Calculated properties

Q: What does r2SCAN+rVV10 give for CuSe2Cl [P2_1/c, #14]?
A: The principal EFG component V_zz at Cu is 4.43 10²¹ V/m², the EFG asymmetry parameter η at Cu is 0.32, the ⁶³Cu nuclear quadrupole resonance frequency is 11.98 MHz and the C_Q(⁶³Cu) is 23.56 MHz.

Q: What does DFT-HSE06 give for cubic Na3SbS4?
A: The enthalpy of formation is -0.86 eV per atom.

Q: What does DFT-HSE06 give for BiBO3 [R-3c, #167]?
A: The calculated min. direct gap is 4.50 eV, the ρ is 6.83 g/cm3 and the ΔE vs. competing phases is 21 meV atom⁻¹.

Task: estimate the DFT-r2SCAN result for Mg2Ni3Si Laves phase.
Answer: minimum directional plasma frequency 2.81 eV, highest Drude plasma frequency along any direction 5.15 eV, rms group velocity of electrons at the Fermi energy 4.37 10⁵ m/s, ρλ product 16.7 10⁻¹⁶ Ω m², ρλ along the best axis 9.5 10⁻¹⁶ Ω m² and (ρλ)_max (worst axis) 26.8 10⁻¹⁶ Ω m²

Task: estimate the r2SCAN+rVV10 result for YInSe [P4/nmm].
Answer: ρ 6.20 g/cm3, E_coh 4.54 eV per atom and electronic DOS g(E_F) 0.612 per eV per atom

Task: estimate the DFT-r2SCAN result for ScOsB2 [Pnma, #62].
Answer: spin polarization P of the electric current (P < 0 for minority spin) 0.0 %, minimum directional plasma frequency 1.93 eV, highest Drude plasma frequency along any direction 2.18 eV, ρλ product 30.6 10⁻¹⁶ Ω m², ρλ along the best axis 27.2 10⁻¹⁶ Ω m² and (ρλ)_max (worst axis) 33.8 10⁻¹⁶ Ω m²

Task: estimate the DFT-r2SCAN result for MgAlGe [P4/nmm].
Answer: photon-energy span of the hyperbolic band 0.00 eV, C* value in CIELAB colour space 17, lightness in CIE L*a*b* colour space 73, CIELAB red–green component 8, b* value -16 and smallest eigenvalue of the plasma frequency tensor 5.01 eV

Q: What does PET-MAD, harmonic, on a structure that the potential relaxed and DFT didn't give for Rh4SnB2 [I4/mcm, #140] (element: Sn)?
A: The frequency of the softest zone-centre optic mode with a machine-learning interatomic potential (negative when imaginary) is 86 cm^-1, the highest Γ-point phonon frequency without LO-TO splitting (machine-learning potential) is 722 cm^-1, the lowest phonon frequency at cell-doubling wavevectors from a machine-learning potential (negative if imaginary) is 59 cm^-1, the imaginary soft-mode frequency from an ML potential (most negative value, 0 if none) is 0 cm^-1, the maximum phonon frequency (machine-learning potential) is 722 cm^-1 and the MLIP-predicted mean phonon wavenumber is 260 cm^-1.

Q: What does DFT-HSE06 give for Li2Br3O2(ClO2) [P1, #1]?
A: The calculated min. direct gap is 2.88 eV.

Task: estimate the an independent-particle absorption spectrum (r2SCAN+rVV10, shifted to HSE06's gap) result for SnAs2Te3I2 [R-3m].
Answer: maximum theoretical power conversion efficiency (PCE) of a solar absorber layer 100 nm thick 23.9 %, double refraction for 589 nm light 1.345, optical constant n at 589 nm 5.54 and calculated absorption onset offset E_onset − E_g 0.09 eV

Task: estimate the DFT-HSE06 result for KGaF3 [P-31m].
Answer: calculated band-gap energy 6.37 eV

Q: What does DFT-HSE06 give for wurtzite HgS?
A: The calculated band-gap energy is 0.44 eV.
When HgS (red, P3121) is measured, the band gap is 2.07 eV.

Task: estimate the DFT-r2SCAN result for CuPt3O4 [Pmmm, #47].
Answer: net spin moment 0.10 μ_B/atom

Q: What does DFT-r2SCAN give for Li4(OH)3Cl [P2_1/m, #11]?
A: The volume per atom is 11.0 A^3/atom.

Q: What does DFT-r2SCAN give for RbKO [Pnma, #62]?
A: The ρ is 3.66 g/cm3, the ΔE vs. competing phases is 7 meV atom⁻¹ and the E_coh is 2.59 eV per atom.

Q: What does PBE, for the best-conducting or the mean polarisation give for LuBN [Cmcm] (wavelength: 633, thickness: 10)?
A: The energy of the first plasmon for the polarisation of highest conductivity or averaged over polarisations is 1.79 eV.

Q: What does DFT-r2SCAN give for Li4Ni3Zn3 [P4/mmm]?
A: The calculated band-gap energy is 0.00 eV.

Q: What does DFT-r2SCAN give for YbNiGa4 [Cmcm]?
A: The ρ is 8.51 g/cm3, the ΔE vs. competing phases is -4 meV atom⁻¹, the E_coh is 3.53 eV per atom and the electronic DOS g(E_F) is 0.36 per eV per atom.

Task: estimate the DFT-HSE06 result for H20Si17O7F14 [P1, #1].
Answer: calculated band-gap energy 4.52 eV

Q: What does DFT-r2SCAN give for PbSn2O6 [Cm, #8]?
A: The volume per atom is 13.4 A^3/atom.

Q: What does a calculation of effective masses (r2SCAN on HSE06+D3's structure, without spin-orbit coupling) give for Cu4CdSeI4 [I-4m2, #119]?
A: The lowest hole effective mass in any crystal direction is 0.63 m₀, the hole effective mass in the heaviest direction is 39.39 m₀, the separation ΔE between the top valence band and the next lower band at the hole band edge is 0.00 eV, the smallest vertical gap to the next band up among states near the conduction band edge is 0.96 eV and the smallest energy separation to the next band among states near the valence band maximum is 0.00 eV.

Task: estimate the a learned potential, harmonic, on a structure that the potential relaxed and DFT didn't result for KRuHgAs [P4/nmm, #129].
Answer: frequency of the softest zone-centre optic mode with a machine-learning interatomic potential (negative when imaginary) -13 cm^-1, highest Γ-point phonon frequency without LO-TO splitting (machine-learning potential) 272 cm^-1, lowest phonon frequency at cell-doubling wavevectors from a machine-learning potential (negative if imaginary) -13 cm^-1, imaginary soft-mode frequency from an ML potential (most negative value, 0 if none) -13 cm^-1 and maximum phonon frequency (machine-learning potential) 280 cm^-1

Q: What does r2SCAN+rVV10 give for SnTaSe2 [P-6m2, #187]?
A: The calculated band-gap energy is 0.00 eV.

Q: What does DFT-r2SCAN give for NaHfReH6 [F-43m, #216]?
A: The enthalpy of formation is -0.34 eV per atom.

Task: estimate the DFT-r2SCAN result for Cr2MnB12 [Pnnm, #58].
Answer: ρ 4.40 g/cm3, ΔE vs. competing phases 2 meV atom⁻¹, E_coh 5.89 eV per atom and electronic DOS g(E_F) 0.15 per eV per atom

Q: What does DFT-r2SCAN give for TaSbO4 [P-1, #2]?
A: The modulus of rigidity is 49.4 GPa and the Young modulus is 123 GPa.

Task: estimate the DFT-HSE06 result for Cd2P2Se6 [R-3, #148].
Answer: calculated band-gap energy 2.15 eV
When Cd2P2Se6 (R-3) is measured, the band gap is 2.28 eV (rhombohedral).

Q: What does an independent-particle absorption spectrum (r2SCAN, shifted to G0W0's gap) give for SrCaAl4Se8 [P422, #89]?
A: The double refraction for 230 nm light is 0.324, the optical constant n at 230 nm is 3.35 and the calculated absorption onset offset E_onset − E_g is 0.20 eV.

Q: What does r2SCAN, with a core hole give for La2NiAuSn2 [P3m1, #156] (element: Ni)?
A: The mean Ni 2p3/2 core-level binding energy from core-hole calculations is 851.61 eV and the span of 2p3/2 XPS binding energies over all nickel sites is 0.00 eV.

Task: estimate the r2SCAN+rVV10 result for AgInGeSe4 [I-4].
Answer: volume per atom 26.1 A^3/atom

Q: What does DFT-HSE06 give for Zn3SbBr3 [R3m, #160]?
A: The calculated min. direct gap is 2.10 eV.

Task: estimate the G₀W₀@r2SCAN result for CaTiO3 [R3c, #161] (start: r²SCAN).
Answer: smallest direct energy gap from single-shot GW with r²SCAN orbitals and eigenvalues 4.82 eV and G₀W₀/r²SCAN gap difference E_g(direct) − E_g(fundamental) 0.09 eV
When CaTiO3 (orthorhombic perovskite, Pnma) is measured, the smallest direct gap is 3.5 eV (Gamma-Gamma, approximate).